| Formula | Space group | Case | Functional | Result |
|---|---|---|---|---|
| CsSbF4 | Pbam | F vacancy, 4g (0.11, 0.72, 0), in the defect's most favourable growth limit | r2SCAN with HSE06 band edges | defect formation energy ΔHD,q (q = +1, EF = EV) -2.28 eV; defect formation energy ΔHD,q (q = 0, EF = EV) 1.53 eV; defect formation energy ΔHD,q (q = -1, EF = EV) 5.57 eV |
| InAlSb2 | P-4m2 | Mg on In's site | r2SCAN+rVV10 with HSE06 band edges | (0/-) level relative to the valence band maximum 0.03 eV; (0/-) level's depth below the conduction band minimum 1.23 eV |